Computed values

* yttrium disilicide in #191, Li_Si center, on 1 of 16 sublattice sites: TM density of states within about 0.4 eV of the Fermi level 0.460 states/eV per atom
* Sr₄Cu₂O₄BrClI₂ in #38: r2SCAN meta-GGA density of states within about 0.4 eV of the Fermi level 0.139 states/eV per atom, energy of mixing from Sr2CuO2ClI and Sr2CuO2BrI in the I4mm structure 1.235 meV/atom
* Hf2S in P63/mmc: AM05 density of states within about 0.4 eV of the Fermi level 0.472 states/eV per atom
* WMo₃ in #10, neutral Nᵢ center, 32-atom host supercell: GGA-PBEsol density of states within about 0.4 eV of the Fermi level 0.646 states/eV per atom
* In3AlAs4 in R-3m, neutral As vacancy (next to 3 Al and 3 In), 32-atom cell: HSE06 hybrid DFT (remark: doubtful) density of states within about 0.4 eV of the Fermi level 0.309 states/eV per atom
* ZrTiTa₂N₄ in #25, neutral v_N center (next to 3 Ta, 1 Ti and 2 Zr), 32-atom host supercell: HSE06 hybrid DFT density of states within about 0.4 eV of the Fermi level 0.280 states/eV per atom
* Ca₃Ir₂Si₄ in #12, neutral Ir_Ca center (15-fold site), 27-atom host supercell: GGA-PBEsol density of states within about 0.4 eV of the Fermi level 0.416 states/eV per atom
* CrCo₃ in #221, Nb_Cr center, on 1 of 8 sublattice sites: GGA-PBEsol (remark: doubtful) density of states within about 0.4 eV of the Fermi level 1.247 states/eV per atom, net spin moment of the cell 2.033 μB, largest spin moment on one atom 1.035 μB
* copper monoxide in #131, Ge_Cu center, on 1 of 16 sublattice sites: GGA-PBEsol density of states within about 0.4 eV of the Fermi level 0.580 states/eV per atom
* Pd₅Ag₂Au in #65: OFR2 density of states within about 0.4 eV of the Fermi level 0.907 states/eV per atom
* Ni6In2N in P4/mmm: MS-PBEl density of states within about 0.4 eV of the Fermi level 0.733 states/eV per atom
* Hf₂Ti₂Al₃ in #65, neutral v_Al center, 28-atom host supercell: r2SCAN meta-GGA density of states within about 0.4 eV of the Fermi level 0.617 states/eV per atom
* Ag₃In₄Sn in #156, neutral Nᵢ center, 32-atom host supercell: r2SCAN meta-GGA (remark: doubtful) density of states within about 0.4 eV of the Fermi level 0.354 states/eV per atom
* ScMnCo₂C in #10, neutral v_Sc center, 30-atom host supercell: HISS density of states within about 0.4 eV of the Fermi level 0.242 states/eV per atom, spin polarisation near the Fermi level 23.24 %, net spin moment of the cell 34.52 μB, largest spin moment on one atom 3.315 μB
* Si₁₁C in #115: vdW-DF3-opt2 density of states within about 0.4 eV of the Fermi level 0.062 states/eV per atom
* Hf₆NS in #163, neutral Krᵢ center, 32-atom host supercell: GGA-PBEsol density of states within about 0.4 eV of the Fermi level 0.508 states/eV per atom
* Ta₃Nb₅N₈ in #187: AM05 density of states within about 0.4 eV of the Fermi level 0.208 states/eV per atom
* BaAu₂SnSb in #119: HSE06 hybrid DFT density of states within about 0.4 eV of the Fermi level 0.340 states/eV per atom
* Sc₃Ru₂Pt in #164: HSE06 hybrid DFT density of states within about 0.4 eV of the Fermi level 0.333 states/eV per atom
* Ti8Al2CN5 in P-3m1, Ga substituting for Al, 25% Ga: HSE06 hybrid DFT density of states within about 0.4 eV of the Fermi level 0.229 states/eV per atom
* Ge₂Si₃C₂ in #8: GFN1-xTB (tight binding) density of states within about 0.4 eV of the Fermi level 0.151 states/eV per atom
* cobalt digermanide in #225: GGA-PBEsol density of states within about 0.4 eV of the Fermi level 0.483 states/eV per atom
* dihafnium silicide in #140, Pd_Si center, 25% Pd doping: HSE06 hybrid DFT density of states within about 0.4 eV of the Fermi level 0.509 states/eV per atom
* FeNiZn₂ in #99, neutral v_Fe center, 32-atom host supercell: r2SCAN meta-GGA density of states within about 0.4 eV of the Fermi level 0.468 states/eV per atom, spin polarisation near the Fermi level -36.90 %, net spin moment of the cell 23.67 μB, largest spin moment on one atom 3.015 μB